r2SCAN+rVV10 predicts that a ZrSSe (Se-Zr-S from the bottom) on SnS2 bilayer in AbC BcA stacking (stacking written from the bottom layer up, anion sites capitalized, lattice mismatch fully accommodated by strain) (remark: not checked against measurements) has a total energy relative to the AbC AbC-stacked bilayer of 13.27 meV per unit cell, an interlayer separation measured between the facing planes of atoms of 3.148 angstrom, an out-of-plane potential difference (top minus bottom, in vacuum) of 102.3 mV, an ω_shear (rigid layers) of 15.0 cm^-1, a rigid-layer LBM frequency of 33.2 cm^-1 and a net number of electrons transferred per unit area from the lower layer to the upper layer of -1.95 ×10¹² cm⁻².
rev-vdW-DF2 predicts that a SnSSe (S-Sn-Se from the bottom) on SnS2 bilayer in AbC BcA stacking (stacking written from the bottom layer up, anion sites capitalized, lattice mismatch fully accommodated by strain) (remark: not checked against measurements; sensitive to the choice of valence shells) has a total energy relative to the AbC AbC-stacked bilayer of 21.23 meV per unit cell and an interlayer separation measured between the facing planes of atoms of 3.013 angstrom.
optB86b-vdW gives a bilayer of PtSSe (Se-Pt-S from the bottom) on PtSSe (S-Pt-Se from the bottom) in AbC BcA stacking (atomic planes listed from the bottom, A/B/C for anions and a/b/c for cations) (remark: not checked against measurements; sensitive to the choice of valence shells) a total energy relative to the AbC AbC-stacked bilayer of 16.33 meV per unit cell and an interlayer separation measured between the facing planes of atoms of 3.114 angstrom.